| Formula | Space group | System | Theory | Remark | Result |
|---|---|---|---|---|---|
| PdPt3Al3Ge | P1 | - | PW91 | - | density of states within about 0.4 eV of the Fermi level 0.231 states/eV per atom |
| AlBNP | Pmm2, no. 25 | C$_\text{N}$, 25% C substitution | AM05 | - | density of states within about 0.4 eV of the Fermi level 0.136 states/eV per atom |
| W2Ti2C3Si | P-3m1 | - | rev-vdW-DF2 | - | density of states within about 0.4 eV of the Fermi level 0.400 states/eV per atom |
| Ta$_{2}$VC$_{3}$ (tantalum vanadium carbide) | I4/mmm, no. 139 | Nb$_\text{Ta}$, 25% Nb substitution | GGA-PBEsol | doubtful: the k-mesh, or the interpolation on it, may be too coarse | density of states within about 0.4 eV of the Fermi level 0.451 states/eV per atom |
| CrMnSb$_{2}$ (chromium manganese antimonide) | P-3m1, no. 164 | vanadium substituting for Cr, 25% V substitution | GGA-PBE | - | density of states within about 0.4 eV of the Fermi level 0.668 states/eV per atom; spin polarisation near the Fermi level 16.40 %; net spin moment of the cell 22.65 μB; largest spin moment on one atom 3.214 μB |
| intermetallic RbAu$_{4}$In$_{6}$ | P-6m2, no. 187 | neutral Au$_\text{In}$ (4-fold site), supercell of 33 atoms | GGA-PBEsol | doubtful | density of states within about 0.4 eV of the Fermi level 0.315 states/eV per atom |
| TaNbC$_{2}$ (tantalum niobium carbide) | C2/m, no. 12 | Mo$_\text{Nb}$, 12.5% Mo substitution | r²SCAN | - | density of states within about 0.4 eV of the Fermi level 0.320 states/eV per atom |
| ZrSi2 | Fddd | Ni substituting for Si, 1 in 24 | GGA-PBE | - | density of states within about 0.4 eV of the Fermi level 0.461 states/eV per atom |
| intermetallic Mn$_{6}$IrPt | P-6m2, no. 187 | at a (0001) biaxial strain of +1% | AM05 | - | density of states within about 0.4 eV of the Fermi level 0.938 states/eV per atom |
| AlWCN | P3m1 | - | GGA-PBE | - | density of states within about 0.4 eV of the Fermi level 0.307 states/eV per atom |
| TiZr$_{2}$N$_{3}$ (titanium zirconium nitride) | P-3m1, no. 164 | neutral V$_\text{Ti}$, supercell of 24 atoms | optB88-vdW | - | density of states within about 0.4 eV of the Fermi level 0.328 states/eV per atom |
| TiVO4 | I-4m2 | - | GGA-PBE | - | density of states within about 0.4 eV of the Fermi level 0.431 states/eV per atom; spin polarisation near the Fermi level 91.43 %; largest spin moment on one atom 0.925 μB |
| NaFe4Sb12 | Im-3 | Ni substituting for Fe, 25% Ni | r²SCAN | - | density of states within about 0.4 eV of the Fermi level 0.314 states/eV per atom; spin polarisation near the Fermi level -71.20 %; net spin moment of the cell 0.989 μB; largest spin moment on one atom 0.657 μB |
| WC-type tantalum monoarsenide | - | C$_\text{As}$, biaxial ε$_{∥}$ = +1.5% on (0001), 25% C | GGA-PBE | - | density of states within about 0.4 eV of the Fermi level 0.452 states/eV per atom |
| Zr2WMoS8 | P3m1 | - | GFN1-xTB (tight binding) | doubtful: it relaxed to a cell whose proportions differ from the given one's by over 8% | density of states within about 0.4 eV of the Fermi level 0.182 states/eV per atom |
| Ga$_{2}$PSb | R3m, no. 160 | - | GGA-PBEsol | - | density of states within about 0.4 eV of the Fermi level 0.064 states/eV per atom |
| intermetallic YAuSn | P6$_{3}$mc, no. 186 | Cd$_\text{Au}$, 25% Cd substitution | GGA-PBEsol | - | density of states within about 0.4 eV of the Fermi level 0.318 states/eV per atom |
| NbWSSe3 | P3m1 | - | GFN1-xTB (tight binding) | - | density of states within about 0.4 eV of the Fermi level 0.549 states/eV per atom |
| Ni$_{2}$SeS | P3m1, no. 156 | - | r²SCAN | - | density of states within about 0.4 eV of the Fermi level 0.654 states/eV per atom |
| intermetallic Li$_{4}$Ag$_{2}$PbBi | R3m, no. 160 | Al$_\text{Li}$ (next to 4 Ag and 4 Li), substituted fraction x = 1/16 | r²SCAN+SOC | - | density of states within about 0.4 eV of the Fermi level 0.163 states/eV per atom |
| MgCuAs | P4/nmm | - | GGA-PBEsol | - | density of states within about 0.4 eV of the Fermi level 0.088 states/eV per atom |
| GaAlNAs | P3m1, no. 156 | Sb$_\text{As}$, substituted fraction x = 1/9 | GGA-PBE | - | density of states within about 0.4 eV of the Fermi level 0.169 states/eV per atom |
| TaSiC2 | P63mc | N substituting for C (next to 3 Si and 1 Ta), 1 in 16 | RPBE | - | density of states within about 0.4 eV of the Fermi level 0.391 states/eV per atom |
| Si$_{4}$Ge$_{3}$C | P-43m, no. 215 | neutral V$_\text{Ge}$, supercell of 32 atoms | SCAN | - | density of states within about 0.4 eV of the Fermi level 0.218 states/eV per atom |
| HfZr$_{4}$TiN$_{6}$ (hafnium zirconium titanium nitride) | Cm, no. 8 | Se$_\text{N}$ (site 4 of 6), 16.7% Se substitution | GGA-PBE | - | density of states within about 0.4 eV of the Fermi level 0.392 states/eV per atom |
| TiWN$_{2}$ (titanium tungsten nitride) | Imm2, no. 44 | - | LDA | - | density of states within about 0.4 eV of the Fermi level 0.098 states/eV per atom |
| Ni$_{2}$ZnGe (nickel zinc germanide) | Fm-3m, no. 225 | neutral Ni$_\text{Zn}$, supercell of 32 atoms | GGA-PBEsol | - | density of states within about 0.4 eV of the Fermi level 0.530 states/eV per atom |
| 1T-vanadium(IV) sulfide | - | - | r²SCAN+D3(BJ) | - | density of states within about 0.4 eV of the Fermi level 0.606 states/eV per atom |
| Hf$_{2}$Ti$_{2}$NbC$_{5}$ (hafnium titanium niobium carbide) | Imm2, no. 44 | - | LDA | - | density of states within about 0.4 eV of the Fermi level 0.226 states/eV per atom |
| Co$_{3}$NiSi$_{8}$ (cobalt nickel silicide) | Pm-3m, no. 221 | neutral Si$_\text{Co}$, supercell of 24 atoms | r²SCAN | - | density of states within about 0.4 eV of the Fermi level 0.220 states/eV per atom |
| intermetallic Li$_{3}$Ag | P6$_{3}$/mmc, no. 194 | - | optB88-vdW | - | density of states within about 0.4 eV of the Fermi level 0.342 states/eV per atom |
| Heusler LuAu$_{2}$In | - | - | GGA-PBE | - | density of states within about 0.4 eV of the Fermi level 0.383 states/eV per atom |